First-principles data

[r2SCAN+rVV10 with independent particles and HSE06's gap, where absorption reaches 1 per μm] cubic Sc2O3 in Ia-3, gap: HSE06, wavelength: 589, thickness: 500 (remark: 0.57 eV above the gap): absorption onset (α = 1 μm⁻¹) = 6.27 eV
[r2SCAN+rVV10 with independent particles and HSE06's gap, where absorption reaches 1 per μm] Tc3O8F5 in P-1: absorption onset (α = 1 μm⁻¹) = 3.64 eV